According to HSE06, a peroxide defect formed by hole self-trapping (charge state +2) in a-InGaZnO4 (localized within a few Å of a VBM O site, initial d(O–Zn) = 1.89, 1.98, 2.00, 2.00 Å) (remark: a learned potential made the glass; not checked against measurements, and a related check on crystals missed; a single hole may be bound too weakly; one site in one model) has an effective correlation energy U of -0.89 eV. According to HSE06 (relaxed in HSE06), self-trapped holes (a peroxide at charge +2) in amorphous In-Zn oxide (In:Zn = 1:1) (mean over sites at the top of the valence band) (remark: a learned potential made the glass; not checked against measurements, and a related check on crystals missed; the sites that gave a value needn't be typical) has an effective correlation energy U of -0.85 eV. According to HSE06, interstitial-type O defect near the boundary of non-crystalline HfO2 on non-crystalline InGaZn4O7 (3.1 Å into the amorphous InGaZn4O7 from interface 1, bonded to 1 Ga + 1 In + 2 Zn at charge 0, bonded to 1 Ga + 1 In + 2 Zn at charge -2) (remark: one site in one model; includes a wider rearrangement of the stack; this method missed its lab check) has an effective correlation energy U (charge -1) of -0.56 eV. At the TASK level, V_O defect in the interface region of GeO2 on Ge(001) (site with 2 bonded Ge neighbours, 0.8 Å into Ge from interface 2) (remark: one site in one model; not converged with the cell's size; the same calculation in HSE06 missed its lab check) shows an effective correlation energy U (charge -1) of 0.07 eV. At the HISS level, an O2_i molecule in a-In-Ga-Zn-O at an In:Ga:Zn atomic ratio of 2:1:1 (next to a void, where at charge 0 it settles as molecular O2 in the triplet state, one O lacking metal bonds and the other forming a 2.49 Å bond to Zn) (remark: a learned potential made the glass; not checked against measurements, and a related check on crystals missed; one site in one model) shows an effective correlation energy U of 0.44 eV. At the HSE06 level, an O2_i molecule in a-In-Ga-Zn-O at an In:Ga:Zn atomic ratio of 1:3:6 (site next to a void, relaxing at q = 0 to triplet O2 with no O–metal bonds) (remark: a learned potential made the glass; not checked against measurements, and a related check on crystals missed; one site in one model) shows an effective correlation energy U of -0.15 eV. According to HSE06 (relaxed in HSE06), interstitial oxygen in amorphous indium gallium zinc oxide (In:Ga:Zn = 3:1:1) (site geometry at q = 0: peroxide, O(1)–In 2.19, 2.24 Å, O(2)–Zn 2.05 Å, O(2)–In 2.21, 2.22 Å) (remark: a learned potential made the glass; not checked against measurements, and a related check on crystals missed; one site in one model) has an effective correlation energy U of -0.59 eV. According to HSE06, a threefold-coordinated Si atom with one dangling bond and three Si neighbours, near the interface between SiO2 and Si(001) (model no. 3) (depth in Si = 0.9 Å, relative to interface 2) (remark: one site in one model; this method failed its lab check) has an effective correlation energy U (charge 0) of 1.06 eV. According to HSE06, substitutional N on the O site in amorphous In-Zn-O (In:Zn = 1:5) (mean over 4 sites with 4 Zn around the replaced O) (remark: a learned potential made the glass; not checked against measurements, and a related check on crystals missed; a single hole may be bound too weakly) has an effective correlation energy U of -0.32 eV. At the HSE06 (relaxed in HSE06) level, self-trapped holes (a peroxide at charge +2) in amorphous Ga-Zn oxide (Ga:Zn = 1:2) (on atoms within a few Å of an O site at the top of the valence band, originally bonded to Zn at 1.81 Å, Zn at 1.89 Å, Zn at 1.89 Å) (remark: a learned potential made the glass; not checked against measurements, and a related check on crystals missed; one site in one model; includes a lasting rearrangement of the glass; a lower form of another sort isn't counted) shows an effective correlation energy U of -0.95 eV. At the DD-PBE0 level, a self-trapped hole center in the peroxide configuration (q = +2) in amorphous In-Ga-Zn oxide (5:1:3 cation ratio) (on atoms near (within a few Å of) an O site of the highest valence state, which started with one Zn bond of 1.89 Å and In bonds of 2.07, 2.24 and 2.24 Å) (remark: a learned potential made the glass; not checked against measurements, and a related check on crystals missed; a single hole may be bound too weakly; one site in one model) shows an effective correlation energy U of -0.54 eV. According to HSE06, an O2_i molecule in a-In-Ga-Zn-O at an In:Ga:Zn atomic ratio of 1:1:4 (at a site beside a void where it rests at charge 0 as a triplet O2 molecule, with O bonded to Zn at 2.41 Å, and O bonded to Zn at 2.22 Å) (remark: a learned potential made the glass; not checked against measurements, and a related check on crystals missed; one site in one model) has an effective correlation energy U of 1.02 eV. According to HISS, a Si vacancy near the interface of HfO2/SiO2 on Si0.75Ge0.25(001) strained to Si (1.7 Å into the Si0.75Ge0.25 from interface 1, the upper (001) face of Si0.75Ge0.25 against SiO2, at a site bonded to 1 Ge + 3 Si) (remark: one site in one model; a nearby site is lower; a lower state of another sort isn't counted; includes a wider rearrangement of the stack; not converged with the cell's size; the same calculation in HSE06 missed its lab check) has an effective correlation energy U (charge -1) of 0.66 eV. At the HISS level, an N vacancy near the interface of amorphous Al2O3 on amorphous Si3N4 (0.2 Å into the amorphous Si3N4 from interface 2, at a site bonded to 2 Al + 2 Si) (remark: one site in one model; the same calculation in HSE06 missed its lab check) shows an effective correlation energy U (charge 0) of 0.71 eV. At the HISS level, one N atom replacing one O atom in a-Ga2O3 (O site, originally CN = 3 with r(O–Ga) = 1.79, 1.86, 1.98 Å) (remark: a learned potential made the glass; not checked against measurements, and a related check on crystals missed; a single hole may be bound too weakly; one site in one model) shows an effective correlation energy U of 1.42 eV. According to HSE06, a Si dangling bond (backed by three Si) near the interface of HfO2/nitrided SiO2 on Si(001) (1.1 Å into the Si from interface 1, the upper (001) face of Si against SiO2) (remark: one site in one model; this method failed its lab check) has an effective correlation energy U (charge 0) of 0.32 eV. According to HSE06, a C vacancy near the interface of SiO2 on 4H-SiC(1-100) (at a depth of 5.6 Å in the 4H-SiC from interface 1, site bound to 4 Si) (remark: one site in one model; this method missed its lab check) has an effective correlation energy U (charge +1) of 0.19 eV and an effective correlation energy U (charge 0) of 0.98 eV. At the HSE06 level, a near-interface H_i at the GaN(0001)/Al2O3 interface (interface 1: amorphous Al2O3 on the (0001) Ga-terminated face of GaN, site 3.7 Å into the Al2O3, bonded to 1 O at q = +1, to 2 Al at q = -1) (remark: one site in one model; its depth differs with its charge; this method missed its lab check) shows an effective correlation energy U (charge 0) of -3.62 eV. At the HSE06 level, an O2_i molecule in a-In-Ga-Zn-O at an In:Ga:Zn atomic ratio of 1:1:2 (at a site beside a void where it rests at charge 0 as a triplet O2 molecule, with O bonded to no metal, and O bonded to Zn at 2.36 Å, Zn at 2.44 Å) (remark: a learned potential made the glass; not checked against measurements, and a related check on crystals missed; one site in one model) shows an effective correlation energy U of -0.13 eV. According to HSE06 (relaxed in HSE06), interstitial oxygen in amorphous indium gallium zinc oxide (In:Ga:Zn = 1:2:1) (peroxide configuration when the defect charge is 0, one O coordinated by Zn (2.03 Å) and In (2.17 Å), the other by three In (2.18, 2.25, 2.52 Å)) (remark: a learned potential made the glass; not checked against measurements, and a related check on crystals missed; one site in one model) has an effective correlation energy U of -0.43 eV. At the HSE06 level, interstitial H near the Si4O5N2/Si(001) interface (depth 1.3 Å in Si (interface 1), bonded to 1 Si in charge state +1 and to 1 Si in charge state -1) (remark: one site in one model; includes a wider rearrangement of the stack; a lower state of another sort isn't counted; not converged with the cell's size; its depth differs with its charge; this method missed its lab check) shows an effective correlation energy U (charge 0) of -1.49 eV. According to r²SCAN, interstitial-type H defect near the boundary of non-crystalline HfO2 on non-crystalline InGa3Zn2O8 (on the a-InGa3Zn2O8 side, 0.6 Å from interface 2, bonds: 1 O at charge +1, 1 Ga and 1 Hf at charge -1) (remark: one site in one model; the same calculation in HSE06 missed its lab check) has an effective correlation energy U (charge 0) of -3.93 eV. According to HSE06 (relaxed in HSE06), the peroxide state of self-trapped holes (charge +2) in amorphous In-Zn oxide with cation ratio In:Zn = 2:1 (localized within a few Å of a VBM O site, initial d(O–Zn) = 1.90, 1.91, 1.98, 2.11 Å) (remark: a learned potential made the glass; not checked against measurements, and a related check on crystals missed; one site in one model) has an effective correlation energy U of -1.33 eV. According to HSE06, near-interface oxygen vacancy in a-Al2O3/a-InGaZn4O7 (site with 2 Al and 2 Zn neighbors in amorphous Al2O3, 0.1 Å away from interface 1) (remark: one site in one model; a nearby site is lower; a lower state of another sort isn't counted; not converged with the cell's size; a lower structure may be missing; this method missed its lab check) has an effective correlation energy U (charge +1) of -1.03 eV. At the TASK level, an O vacancy near the interface of orthorhombic Hf0.5Zr0.5O2(100) on amorphous SiO2 (1.8 Å into the orthorhombic Hf0.5Zr0.5O2 from interface 1, at a site bonded to 2 Hf + 1 Zr) (remark: one site in one model; the same calculation in HSE06 missed its lab check) shows an effective correlation energy U (charge 0) of 1.38 eV and an effective correlation energy U (charge -1) of -0.25 eV. According to HISS, the peroxide state of self-trapped holes (charge +2) in amorphous In-Ga oxide with cation ratio In:Ga = 1:2 (on atoms within a few Å of an O site at the VBM, initial O–Ga bond lengths 1.85, 1.89 and 1.92 Å) (remark: a learned potential made the glass; not checked against measurements, and a related check on crystals missed; a single hole may be bound too weakly; one site in one model) has an effective correlation energy U of -0.92 eV. At the DD-PBE0 level, an interstitial O2 molecule in a-InGaO with In:Ga = 3:1 (at the edge of a void, settling at charge 0 as a triplet O2 molecule attached by a 2.64 Å O–In bond, the remaining O having zero metal coordination) (remark: a learned potential made the glass; not checked against measurements, and a related check on crystals missed; one site in one model) shows an effective correlation energy U of 0.33 eV. According to HSE06, interstitial oxygen in amorphous In2O3 (at a site where it relaxes in charge state 0 to a peroxide ion, with O–In bonds of 2.17, 2.46 and 2.46 Å on one O and 2.12 and 2.22 Å on the other) (remark: a learned potential made the glass; not checked against measurements, and a related check on crystals missed; a single hole may be bound too weakly; one site in one model; includes a lasting rearrangement of the glass) has an effective correlation energy U of -0.89 eV. According to HSE06, substitutional N on the O site in amorphous In-Zn-O (In:Zn = 1:3) (on a fourfold-coordinated O site with Zn (1.98, 2.03, 2.04 Å) and In (2.06 Å) neighbors in the pristine host) (remark: a learned potential made the glass; not checked against measurements, and a related check on crystals missed; a single hole may be bound too weakly; one site in one model) has an effective correlation energy U of -0.17 eV. According to r²SCAN, a Si vacancy near the pseudomorphic Si0.5Ge0.5/Si(001) interface (d_int = 7.7 Å in Si0.5Ge0.5 (interface #1), 1NN shell: 2 Ge, 2 Si) (remark: one site in one model; the same calculation in HSE06 missed its lab check) has an effective correlation energy U (charge -1) of 0.22 eV. At the HSE06 level, a near-interface Si dangling bond with two Si and one Ge back-bonds in the HfO2/SiO2/Si-strained Si0.5Ge0.5(001) stack (0.6 Å into the Si0.5Ge0.5 from interface 4, lower (001) face of Si0.5Ge0.5 against SiO2) (remark: one site in one model; this method failed its lab check on Si and SiC) shows an effective correlation energy U (charge 0) of 0.66 eV. At the HISS level, substitutional N on the O site in amorphous In-Ga-O (In:Ga = 1:5) (O site originally coordinated by two Ga at 1.85 and 1.86 Å and one In at 2.18 Å) (remark: a learned potential made the glass; not checked against measurements, and a related check on crystals missed; a single hole may be bound too weakly; one site in one model) shows an effective correlation energy U of 0.58 eV.